Task: estimate the DFT (r2SCAN) result for PdScCa in P4/nmm, No. 129.
Answer: bare plasma frequency ω_pl 3.22 eV, Fermi-surface rms average of v_F 3.13 ×10⁵ m/s, bulk resistivity × electron mean free path 16.2 ×10⁻¹⁶ Ω m², lowest Drude plasma frequency 2.75 eV, maximum plasma frequency 3.43 eV and ρλ product along the best axis 14.4 ×10⁻¹⁶ Ω m²